Simulation summary

Task: estimate the N12 result for a neutral missing Ag atom (v_{Ag}) in AgAu2Pd6 [C2/m, no. 12] (36-atom supercell, elemental reference states) (remark: doubtful: it includes the strain energy of another functional's geometry).
Answer: formation energy E_f 1.71 eV

Q: What does GGA-PBEsol give for Au2Sr4N [I4/mmm, no. 139]?
A: The V/N is 28.5 Å^3/atom.

Task: estimate the r²SCAN result for the (110) face of Cu7Ag3 [P4/mmm, no. 123] (film 8.0 angstroms in thickness).
Answer: calculated band-gap energy 0.00 eV

Q: What does BEEF-vdW give for La3Ag2NiGa2Sn [Amm2] (remark: doubtful)?
A: The energy of mixing ΔE_mix (reference states: La3Ag2NiSn3 and La3Ag2NiGa3, both in space group P-62m) is 0.057 meV per atom.